Calculated properties

clean Si(001)-2×1, with its top layer of Sb, neutral C atom on Si's site, 2.36 nm² cell by RPBE//r2SCAN+rVV10 (remark: r2SCAN+rVV10 missed its lab check) => segregation energy to the 3rd atomic layer from the 9th, between the dimer rows (negative = energetically favored) 0.24 eV, E(layer 3, under a dimer row) − E(layer 9) -0.62 eV, segregation energy from the ninth to the fourth atomic layer (between the dimer rows), negative if favourable 0.15 eV, layer-9-to-layer-4 segregation energy, beneath-dimer-row position, negative values favour segregation -0.39 eV, segregation energy from the ninth to the sixth atomic layer, negative if favourable -0.03 eV
aqueous species SnF$_3$(H$_2$O)$_3$⁺, octahedral, singlet by B3LYP-D4/C-PCM with no outer waters => internuclear distance of the Sn–F bond 1.957 Å, shortest Sn–O(water) distance 2.148 Å, Sn–H2O bond length (max) 2.156 Å
CuAu-I Ga$_{0.5}$Al$_{0.5}$As, interstitial Mg atom, an ordered alloy by r2SCAN with HSE06 band edges (remark: a lower state may be missing; the guest may have taken a host atom's site) => trap level E$_t$ − E$_v$ (2+/0) 1.16 eV, trap depth E$_c$ − E$_t$ (2+/0) 0.69 eV
electron-attachment-induced fragmentation of vapor-phase OsO$_4$ into OsO$_3$⁻ and neutral O by ωB97M-V//ωB97X-D3(BJ) (remark: not checked against measurements; unsure, as CCSD(T) disagrees) => thermochemical threshold at 0 K 1.55 eV
gas-phase reaction WF5(OH) → WF4(OH) + F by a collision-limit estimate on r2SCAN-D4//PBE0-D3(BJ) (remark: not checked against measurements) => log10 of the upper limit to the high-pressure-limit rate constant (s⁻¹) at 200 °C -37.3, log10 of the upper limit to the high-pressure-limit rate constant (s⁻¹) at 300 °C -27.8, log10 of the upper limit to the high-pressure-limit rate constant (s⁻¹) at 400 °C -21.1
gas-phase dissociation MoCp(NH2)2⁺ → Mo(NH2)2 + Cp⁺ by ωB97M-V//ωB97X-D3(BJ) (remark: not checked against measurements; a ground state's spin is unsure) => dissociation energy D_0 5.78 eV
the reaction AlBrCl2* → AlBrCl* + Cl* on Al-terminated γ-TiAl(110) by rev-vdW-DF2 (remark: this method missed its lab check) => activation barrier relative to the adsorbed reactant 0.19 eV, E$_a$,app (from the gas-phase reactant) -1.85 eV
a single Cu adatom on Ru(0001) with a quarter monolayer of S by transition-state theory on PBEsol with r2SCAN+rVV10's prefactor (remark: not checked against measurements; the added element's arrangement is assumed) => hopping rate per path in the easiest direction at 25 °C 2.3e+08 s⁻¹, hopping rate per path in the easiest direction at 100 °C 1.3e+09 s⁻¹, hopping rate per path in the easiest direction at 250 °C 9.3e+09 s⁻¹, hopping rate per path in the easiest direction at 400 °C 2.8e+10 s⁻¹
amorphous SiO2 with 4.1 OH per nm², (2,4-dimethylpentadienyl)(ethylcyclopentadienyl)ruthenium adsorbed on a full inhibitor layer of trimethoxy(propyl)silane (bound by Si(nPr)(OMe)3 + H* → SiC5H13O2* + CH4O; 2.8 per nm²), less one molecule per cell,, 1.45 nm² cell, gas at 10 Pa by transition-state theory on rev-vdW-DF2//r2SCAN+rVV10 (remark: not checked against measurements; one patch of a glass that a learned potential made; the slab has a lower form; with estimated vibrations) => log10 of the equilibrium site occupancy (fraction of sites) by the intact molecule at 250 °C, neglecting reactions -8.0
bond scission of adsorbed CH$_3$CH$_2$OH that gives CH$_3$CH$_2$O* and H* on molybdenum (110) by r2SCAN+rVV10//rev-vdW-DF2 (remark: the same calculation in rev-vdW-DF2 missed its lab check) => activation barrier relative to the adsorbed reactant 0.26 eV, E$_a$,app (from the gas-phase reactant) -0.82 eV
freestanding ZrO$_2$ membrane with (101) faces and 8 cation layers, derived from the polar oIII polymorph (Pca2_1), polar axis c, with 1 × (O replaced by NH) on each face per 37 Å² cell by one-shot HSE06 on r2SCAN+rVV10 orbitals and geometries (remark: not checked against measurements; it may have no barrier to the lower form; sensitive to the arrangement of H; only metastable; the k-mesh can miss a band edge) => electron affinity χ of the positively poled surface, referenced to the bulk conduction band minimum 0.58 eV, E$_{vac}$ − E$_{CBM}$(bulk) at the negative polar face 2.85 eV
gas-phase dissociative electron attachment e⁻ + SiH3(iBu) → SiH3⁻ + iBu by PBE0-D3(BJ)//ωB97X-D3(BJ) (remark: not checked against measurements) => thermochemical threshold at 0 K 2.14 eV